formula & method & remark & result \\
\hline
dissociation of adsorbed Mo(NH$_{2}$)I$_{4}$ into adsorbed Mo(NH)I$_{4}$ and H on Mo/N-terminated β-Mo$_{2}$N(001) & harmonic transition-state theory on optB88-vdW//rev-vdW-DF2 & the same calculation in rev-vdW-DF2 missed its lab check on barriers & log10 of the forward rate constant in s⁻¹ (200 °C) 2.4; log10 of the forward rate constant in s⁻¹ (300 °C) 4.3; log10 of the forward rate constant in s⁻¹ (400 °C) 5.7 \\
the reaction CHNC* → CH* + CN* on Ni(111) & harmonic transition-state theory on r2SCAN+rVV10//rev-vdW-DF2 & the same calculation in rev-vdW-DF2 missed its lab check on barriers & log10 of the forward rate constant in s⁻¹ (200 °C) 9.3; log10 of the forward rate constant in s⁻¹ (300 °C) 10.1; log10 of the forward rate constant in s⁻¹ (400 °C) 10.6; log10 of the backward rate constant in s⁻¹ (300 °C, per site at unit coverages) 1.8 \\
H-transfer step from adsorbed CH$_{3}$CHCHC to the Rh(211) surface, CH$_{3}$CHCHC* → CH$_{2}$CHCHC* + H* & harmonic transition-state theory on rev-vdW-DF2 & this method missed its lab check on barriers & log10 of the forward rate constant in s⁻¹ (200 °C) 10.3; log10 of the forward rate constant in s⁻¹ (300 °C) 10.7; log10 of the forward rate constant in s⁻¹ (400 °C) 10.9; log10 of the backward rate constant in s⁻¹ (300 °C, per site at unit coverages) 6.8 \\
reaction SiCl$_{3}$F(a) → SiCl$_{3}$(a) + F(a) on IrSi(011), Si termination, b < a < c axis convention & harmonic transition-state theory on r2SCAN+rVV10//rev-vdW-DF2 & the same calculation in rev-vdW-DF2 missed its lab check on barriers; the path may rise further; only an estimate, as no saddle converged; further bonds break past the saddle & log10 of the forward rate constant in s⁻¹ (200 °C) 3.5; log10 of the forward rate constant in s⁻¹ (300 °C) 5.1; log10 of the forward rate constant in s⁻¹ (400 °C) 6.1; log10 of the backward rate constant in s⁻¹ (300 °C, per site at unit coverages) -9.2; log10 of the reaction probability per collision from the gas (300 °C) -7.0 \\
surface reaction H$_{2}$O(ads) + I(ads) → HI(ads) + OH(ads) on Co(0001) & harmonic transition-state theory on rev-vdW-DF2 & this method missed its lab check on barriers & log10 of the forward rate constant in s⁻¹ (200 °C, per site at unit coverages) -3.3; log10 of the forward rate constant in s⁻¹ (300 °C, per site at unit coverages) -0.6; log10 of the forward rate constant in s⁻¹ (400 °C, per site at unit coverages) 1.3; log10 of the backward rate constant in s⁻¹ (300 °C, per site at unit coverages) 11.4 \\
transfer of one H atom from adsorbed Cp to the Si-terminated TaSi$_{2}$(10-12) surface to leave adsorbed cyclo[CCHCHCHCH] & harmonic transition-state theory on rev-vdW-DF2 & this method missed its lab check on barriers & log10 of the forward rate constant in s⁻¹ (200 °C) 4.6; log10 of the forward rate constant in s⁻¹ (300 °C) 6.2; log10 of the forward rate constant in s⁻¹ (400 °C) 7.3; log10 of the backward rate constant in s⁻¹ (300 °C, per site at unit coverages) 3.4 \\
Ta((CH$_{3}$)$_{3}$CNH)(NH$_{3}$)* → Ta(NH$_{3}$)* + (CH$_{3}$)$_{3}$CNH* on the N-terminated ε-TaN(10-11) surface & harmonic transition-state theory on optB88-vdW//rev-vdW-DF2 & the same calculation in rev-vdW-DF2 missed its lab check on barriers & log10 of the forward rate constant in s⁻¹ (200 °C) 3.7; log10 of the forward rate constant in s⁻¹ (300 °C) 5.4; log10 of the forward rate constant in s⁻¹ (400 °C) 6.6; log10 of the backward rate constant in s⁻¹ (300 °C, per site at unit coverages) 5.0 \\
the reaction H2O* + I* → HI* + OH* on Al-terminated θ-CuAl2(001) & harmonic transition-state theory on optB88-vdW//rev-vdW-DF2 & the same calculation in rev-vdW-DF2 missed its lab check on barriers & log10 of the forward rate constant in s⁻¹ (200 °C, per site at unit coverages) 6.6; log10 of the forward rate constant in s⁻¹ (300 °C, per site at unit coverages) 7.6; log10 of the forward rate constant in s⁻¹ (400 °C, per site at unit coverages) 8.3; log10 of the backward rate constant in s⁻¹ (300 °C, per site at unit coverages) 10.2 \\
decomposition of chemisorbed or physisorbed CO$_{2}$ to surface-bound CO and O on Al/Ni-terminated NiAl(110) & harmonic transition-state theory on RPBE//rev-vdW-DF2 & the reactant is unbound in this method, so this means little & log10 of the forward rate constant in s⁻¹ (200 °C) 7.5; log10 of the forward rate constant in s⁻¹ (300 °C) 8.6; log10 of the forward rate constant in s⁻¹ (400 °C) 9.3 \\
SiF(CH$_{3}$)$_{3}$* → SiF(CH$_{3}$)$_{2}$* + CH$_{3}$* on Mo(110) & harmonic transition-state theory on r2SCAN+rVV10//rev-vdW-DF2 & the same calculation in rev-vdW-DF2 missed its lab check on barriers; a lower path, on which other bonds change too, may exist & log10 of the forward rate constant in s⁻¹ (200 °C) -3.2; log10 of the forward rate constant in s⁻¹ (300 °C) -0.5; log10 of the forward rate constant in s⁻¹ (400 °C) 1.3; log10 of the backward rate constant in s⁻¹ (300 °C, per site at unit coverages) -9.6; log10 of the reaction probability per collision from the gas (300 °C) -10.7 \\
Al(CH$_{3}$CH(CH$_{2}$)CH$_{3}$)3Br → Al(CH$_{3}$CH(CH$_{2}$)CH$_{3}$)3 + Br (all species adsorbed, Al$_{3}$Ti(110), Al termination) & harmonic transition-state theory on RPBE//rev-vdW-DF2 & - & log10 of the forward rate constant in s⁻¹ (200 °C) 9.2; log10 of the forward rate constant in s⁻¹ (300 °C) 9.9; log10 of the forward rate constant in s⁻¹ (400 °C) 10.5; log10 of the backward rate constant in s⁻¹ (300 °C, per site at unit coverages) 12.4 \\
F-transfer step from adsorbed CHC(CF$_{2}$)O to the Cu(111) surface, CHC(CF$_{2}$)O* → CHC(CF)O* + F* & harmonic transition-state theory on r2SCAN+rVV10//rev-vdW-DF2 & the same calculation in rev-vdW-DF2 missed its lab check on barriers & log10 of the forward rate constant in s⁻¹ (200 °C) 8.7; log10 of the forward rate constant in s⁻¹ (300 °C) 9.5; log10 of the forward rate constant in s⁻¹ (400 °C) 10.1; log10 of the backward rate constant in s⁻¹ (300 °C, per site at unit coverages) 6.1 \\